At the r2SCAN on rescaled RPBE geometries level, the point defect N_i in nickel (Ni) (space group Fm-3m, #225) (FM, p(NH3) = p(H2) = 1 bar, compound formation neglected) (remark: the same calculation in RPBE missed its lab check on heats of solution; this functional tends to overestimate metals' moments) shows a log10 of the solubility in N atoms per host atom (100 °C) of -23.2, a log10 of the solubility in N atoms per host atom (400 °C) of -12.3 and a log10 of the solubility in N atoms per host atom (800 °C) of -7.1.
According to PBEsol ΔSCF on r2SCAN+rVV10 geometries, a Hf atom (bonded to 4 I, and to 2 Ru and 2 Al of the surface) of intact adsorbed HfI4 on bare RuAl(110) (coverage 1.00 per nm²) (remark: not checked against measurements; partly dissociated, with a bond stretched by over 18%; less sure for a transition metal in a compound) has a core-level Hf 4f7/2 binding-energy shift (relative to Hf bonded to 4 I in gaseous HfI4, after adding the adsorbate-free surface's work function) of -2.88 eV.
According to PBEsol ΔSCF on r2SCAN+rVV10 geometries, a C atom (bonded to 3 C and Ru; one of 2 alike) of intact adsorbed Ru(EtCp)2 on clean Ru(0001) (surface concentration Γ = 0.99 nm⁻²) (remark: not checked against measurements; at best metastable, as a reacted form is lower; the hole is probably overscreened in this small cell; a charge-transfer final state, so the main line may lie higher) has a core-level C 1s binding-energy shift (relative to C bonded to 3 C and Ru in gaseous Ru(EtCp)2, after adding the adsorbate-free surface's work function) of 0.41 eV.
According to scalar-relativistic MP2, an isolated neutral Ne–Re atom pair (b = 0 trajectory on the lowest electronic state found, as a function of relative translational energy) (remark: not checked against measurements; lacks spin-orbit coupling, which matters here) has a distance of closest approach (at 1 eV) of 2.210 Å, a distance of closest approach (at 3 eV) of 1.844 Å, a distance of closest approach (at 10 eV) of 1.504 Å, a distance of closest approach (at 30 eV) of 1.231 Å and a distance of closest approach (at 100 eV) of 0.949 Å.
According to r2SCAN+rVV10, CF/NiAl(110), clean surface (coverage 1.08 per nm², reacted: split into C (on Al and Ni) and F (on Al), 1 C-F bond opened) (remark: this method missed its lab check; other products may be lower) has a reactive adsorption energy from the gas (negative if exothermic) of -5.60 eV.
At the r2SCAN-D4//ωB97X-D3(BJ) level, the gas-phase dissociative ionization e⁻ + AlH(OH)2 → Al(OH)2⁺ + H + 2 e⁻ (remark: not checked against measurements; a structure keeps a stray imaginary mode) shows a thermochemical threshold energy at 0 K of 10.87 eV.
At the TASK on r2SCAN geometries level, the P42/mnm phase of SnO2 containing 1.1×10²¹ tantalum atoms per cm³ in place of 4.17% of its tin atoms (neutral dopants in a periodic supercell, undoped r2SCAN lattice parameters, without SOC) (remark: the same calculation in HSE06 missed its lab check) shows an optical effective mass along c (undoped host with as many electrons in rigid bands) of 0.366 m_e and an optical effective mass perpendicular to c (undoped host with as many electrons in rigid bands) of 0.442 m_e.
At the HSE06 level, Mn substituting for Zr in free-standing monolayer 1T-ZrS2 (remark: a hybrid suits the metal reservoir poorly; not checked against measurements) shows a formation energy when neutral (from α-Mn and hcp Zr) of 3.89 eV.
At the LAK on r2SCAN geometries level, a Ga atom (bonded to 4 O; 2.24 Å from the defect) at interstitial H (charge -1; as H on metal; nearest metals Zn at 1.6 Å, Ga at 2.2 Å, Ga at 2.4 Å, Ga at 2.9 Å and Ga at 3.0 Å) in amorphous Ga-Zn oxide (Ga:Zn = 1:1) (remark: such values missed their lab check; a learned potential made the glass; usually not the lowest form at this charge; the sign means little, as η is near 1) shows a quadrupole coupling C_Q of ⁷¹Ga of -22.8 MHz.
According to rev-vdW-DF2 on r2SCAN+rVV10 geometries, the reaction Si-F + HBr → Si-Br + HF of one molecule with one Si-F bond in amorphous silicon oxyfluoride (SiOF) whose F atomic fraction is 7% (represented by Si36F8O68) (lowest value found among bonds of this type) (remark: barely checked against measurements; the glass is a bond-switching model; probably about 0.2 eV too low, to judge by coupled cluster on molecules) has a transition-state energy (relative to the free gas and the empty glass) of 1.30 eV.
According to r2SCAN+rVV10, the reaction WCl5 → WCl4* + Cl* at a full inhibitor layer of acetic acid (bound by AcOH → C2H3O2* + ½ H2; 5.6 per nm²) on pristine TiN(100) (surface cell area 1.78 nm²) has a reacting W-Cl distance at the transition state of 4.68 Å and a reacting Cl-Ti distance at the transition state of 3.03 Å.
At the rev-vdW-DF2 level, TiH(N(CH3)2)2Cl adsorbed on Al-terminated γ-TiAl(110) shows a C-N bond length within the adsorbate of 1.48 Å, a Ti-Cl bond length within the adsorbate of 2.26 Å and a Ti-H bond length within the adsorbate of 1.99 Å.
At the LDA level, an anatase cell of 8 TiO2 units with 2 of its O sites occupied by N and 1 left vacant (energetically most favorable arrangement found, stress-free (C2/m), referred to the ideal anatase cell with a ≤ b) (remark: the same calculation in PBEsol on the r2SCAN+rVV10 structure missed its lab check) shows an optical permittivity along a of 6.37, an optical permittivity along b of 6.47 and an optical permittivity along c of 6.39.
According to PBEsol on HSE06 geometries, F on O's site next to a vacancy of O in monoclinic ZrO2 (space group P21/c) (charge 0, spin 1/2, on the O site with 4 Zr at a mean 2.21 Å and the O site with 3 Zr at a mean 2.09 Å, about C1 symmetry, nucleus: Zr with 5 O at 2.11 to 2.23 Å and 1 F at 2.23 Å, with the most spin) has a net spin on the atom (in its Voronoi cell) of 0.321 electrons.
According to ωB97M-V//ωB97X-D3(BJ), [GaH3(OH2)]⁻ (loose complex) → H⁻ + GaH2(OH2) in the gas phase (remark: not checked against measurements) has a dissociation energy at 0 K of 2.92 eV.
According to PBEsol, Ca-doped BaTiO3 perovskite (2 Ca replacing Ba per 8 f.u.) (single quasirandom supercell, fully relaxed at zero pressure, P4mm phase, pseudocubic lattice parameters a ≤ b ≤ c) (remark: not checked against measurements; the perovskite cell's tilts and polarity may come from its cation order; includes local shifts around the defects) has a mean polar displacement of Ti along a of 0.000 Å, a mean polar displacement of Ti along b of 0.000 Å and a mean polar displacement of Ti along c of 0.188 Å.
According to HSE06 on r2SCAN geometries, the I2 stacking fault on (0001) in gallium mononitride (GaN) (space group P63mc, #186) (n = 10×10²⁰ cm⁻³) (remark: not checked against measurements) has a fault energy of 53.0 mJ/m².
According to transition-state theory on rev-vdW-DF2//r2SCAN+rVV10, the reaction Ga (adatom) + In (top layer) → Ga (top layer) + In (adatom) (an adatom's exchange into the top layer) on clean InN(11-20) (1.40 nm² cell) (remark: not checked against measurements) has a log10 of the rate constant of crossing the barrier in s⁻¹ (from an intermediate, 400 °C) of 4.4, a log10 of the rate constant of crossing the barrier in s⁻¹ (from an intermediate, 550 °C) of 5.9 and a log10 of the rate constant of crossing the barrier in s⁻¹ (from an intermediate, 700 °C) of 6.9.
At the PBEsol on HSE06 geometries level, the point defect V_Al in θ-aluminum(III) oxide (charge 0, spin 3/2, on the Al site with 4 O at a mean 1.77 Å, about C2 symmetry, nucleus: Al with 6 O at 1.86 to 2.03 Å, 4.35 Å from the atom with the most spin, mean of 2 alike) (remark: the ground state is unsure) shows a quadrupole coupling eQVzz/h of ²⁷Al of -4.78 MHz and a net spin on the atom (in its Voronoi cell) of -0.002 electrons.
At the r2SCAN+rVV10//rev-vdW-DF2 level, the reaction SiH3N(CH3)2* → SiH2N(CH3)2* + H* on Co/Si-terminated CoSi(100) precovered with 1.3 iPr-amd per nm² (1.56 nm² cell, iPr-amd: N,N'-diisopropylacetamidinate) (remark: the same calculation in rev-vdW-DF2 missed its lab check on clean surfaces' barriers; the slab's lower magnetic state isn't used; the clean surface's cell may differ in width) shows an energy of the transition state less that on the clean surface, both relative to the gas of 0.89 eV.
According to ωB97X-D3(BJ), gaseous MoF5(NH2)⁻ (doublet, anion of: amidopentafluoromolybdenum) has a largest F-Mo-N angle of 180 degrees.
According to r2SCAN+rVV10//rev-vdW-DF2, the reaction Pt(acac)2(g) + SiH4(g) → PtSi(s) + 2 CH3C(O)CHCCH2(g) + H2(g) + 2 H2O(g) (acac: acetylacetonate) (remark: this method missed its lab check, putting depositions too far uphill) has an electronic reaction energy of 0.94 eV, a reaction free energy with each gas at 1 bar (200 °C) of -1.69 eV, a reaction free energy with each gas at 1 bar (300 °C) of -2.20 eV and a reaction free energy with each gas at 1 bar (400 °C) of -2.72 eV.
At the PBEsol level, Ti substituting for Si at the coincidence interface of C54 TiSi2(001) with Ru(0001) (one antisite atom per 0.79 nm², matched at 1:3 surface cells, rotated by 29.9°, Ru strained by 2% and 1.4%, with a the shortest axis and c the longest) (remark: the same calculation in r2SCAN missed its lab check; an idealized interface, with no sites tried inside the Ru; the conductor would break within itself first) shows a Rice-Wang change in the work of separation per antisite atom (negative if embrittling) (antisite atom on the Ru fracture surface) of -0.04 eV.
According to r2SCAN with a full core hole, an O atom (neighbours Ga at 1.83 Å (which has 4 O), Zn at 1.86 Å (4 O), In at 2.04 Å (5 O); 3.11 Å from the defect) at an O vacancy (charge 0; the missing O was bonded to 1 In and 3 Zn; nearest metals In at 1.2 Å, Zn at 2.0 Å, Zn at 2.4 Å, Zn at 2.8 Å and Zn at 3.3 Å) in In-Ga-Zn oxide (amorphous, 3:1:1 metal atomic ratio) (remark: such values missed their lab check; a learned potential made the glass) has a shift of the onset of the O K-edge absorption (relative to the same atom without the defect) of -0.30 eV and a shift of the centroid of the O K-edge absorption (relative to the same atom without the defect) of 0.21 eV.
According to ωB97X-D3(BJ), gaseous NiS⁺ (quartet, cation of: nickel monosulfide) has a Hirshfeld charge on the Ni atom of 0.67 e, a Hirshfeld charge on the S atom of 0.33 e, a Hirshfeld spin population on the Ni atom of 1.31 and a Hirshfeld spin population on the S atom of 1.69.
According to B3LYP-D4/C-PCM, the aqueous etch step in which OH⁻ breaks the Si-N bond of Si(NH2)2-NH in silicon nitride modeled as the ring cluster Si(NH2)2NH(SiH2NH) (3 additional explicit H₂O, etchant at 1 mol L⁻¹, associative reaction path) (remark: this method missed its lab check; ωB97M-V's Si-N barriers are far below those from measured etch rates) has a Gibbs energy rise at 25 °C (between the two points that set ωB97M-V's barrier) of 61.2 kJ/mol.
At the LAK level, C14 ScOs2 (remark: not checked against measurements) shows a ballistic conductance per area (across the (0001) plane) of 0.930 ×10¹⁵ S/m², a ballistic conductance per area (across the (10-10) plane) of 0.466 ×10¹⁵ S/m², a ballistic conductance per area (across the (11-20) plane) of 0.475 ×10¹⁵ S/m², a ballistic conductance per area (across the (10-11) plane) of 0.660 ×10¹⁵ S/m² and a ballistic conductance per area (mean over all planes) of 0.686 ×10¹⁵ S/m².
According to HSE06 (partly with r2SCAN force constants) + T-matrix and Boltzmann transport, the point defect Cr_Zn in IGZO (ZnInGaO4) (space group R3m, #160) (ordered structure, charge state +2, 2 unpaired electrons, free-carrier scattering neglected, defect concentration 1 × 10²⁰ cm⁻³) (remark: the same calculation in r2SCAN missed its lab check on dopants that give free carriers; the defect's scattering is probably a little low; leaves out scattering by the defect's spin or reorientation; the real, disordered material conducts heat much less well) has a mean phonon-defect scattering rate (0.5 THz) of 0.028 ns⁻¹, a mean phonon-defect scattering rate (1 THz) of 0.49 ns⁻¹, a mean phonon-defect scattering rate (1.5 THz) of 3.3 ns⁻¹, a mean phonon-defect scattering rate (2 THz) of 23 ns⁻¹, a mean phonon-defect scattering rate (3 THz) of 56 ns⁻¹ and a mean phonon-defect scattering rate (4 THz) of 59 ns⁻¹.
According to HSE06 ΔSCF on r2SCAN+rVV10 geometries, a C atom (in C4H8O; bonded to 3 H and C) of reacted butanal (inserted into a surface Si-O bond) on dried amorphous SiO2, with strained, exposed Si and 1.4 free OH per nm² (coverage 0.69 per nm²) (remark: not checked against measurements; one small patch, and a learned potential made the glass; the surface is metastable, as it has a lower form; other products may be lower) has a core-level C 1s binding-energy shift (relative to C bonded to 3 H and C in gaseous butanal) of -0.52 eV.
At the r2SCAN ΔSCF on HSE06 geometries level, an O atom (bonded to 1 Si at 1.63 Å and 1 Hf at 1.97 Å with an angle of 137°; bonded to the added Hf; 2.4 Å into the amorphous SiO2 from the interface) at interstitial Hf (charge +2; 1.0 Å into the amorphous SiO2 from the interface) in a stack of m-HfO2(001) on a-SiO2 (remark: atoms' shifts narrowly missed their lab check; one small model of the interface; includes a wider rearrangement of the stack; atoms move off their sites) shows a core-level O 1s binding-energy shift (relative to the same atom without the defect) of -0.53 eV.
According to r2SCAN+SOC, hcp elemental lead (remark: not checked against measurements; the lattice has imaginary phonons at 295 K in one or more functionals) has a ballistic conductance per area (across the (0001) plane) of 0.774 ×10¹⁵ S/m², a ballistic conductance per area (across the (10-10) plane) of 0.790 ×10¹⁵ S/m², a ballistic conductance per area (across the (11-20) plane) of 0.766 ×10¹⁵ S/m², a ballistic conductance per area (across the (10-11) plane) of 0.831 ×10¹⁵ S/m² and a ballistic conductance per area (mean over all planes) of 0.814 ×10¹⁵ S/m².
At the r2SCAN level, a Zn atom (bonded to 4 O at 1.98 to 2.02 Å) in In-Ga-Zn oxide (amorphous, 4:2:3 metal atomic ratio) (defect-free quenched configuration #4) (remark: such values missed their lab check; a learned potential made the glass) shows a quadrupole coupling C_Q of ⁶⁷Zn of 15.4 MHz and a field-gradient asymmetry η of 0.74.